| compound | system | theory | remark | average reaction energy per adsorbate (uncoated surface and gas as reference, negative = favourable) [eV] | grafting energy per unit area from the vapour onto the ungrafted surface (negative = favourable) [eV/nm²] | substrate workfunction (WF) before SAM deposition [eV] |
|---|---|---|---|---|---|---|
| pristine Cu(111) | ordered monolayer of C6H6O (R-OH → RO* + ½ H2, R = phenyl), coverage 3.64 molecules nm⁻², 1 per surface cell | rev-vdW-DF2 | not checked against measurements | -0.47 | -1.7 | 5.07 |